First-principles data

VCu₅Al₂ in #47, neutral copper-site vacancy (next to 4 Al, 2 Cu and 2 V), 32 atoms/cell; HSE12; density of states within about 0.4 eV of the Fermi level 0.176 states/eV per atom; net spin moment of the cell 0.000 μB; largest spin moment on one atom 2.494 μB
Zr₃C₂ in #71; HSE12s; density of states within about 0.4 eV of the Fermi level 0.370 states/eV per atom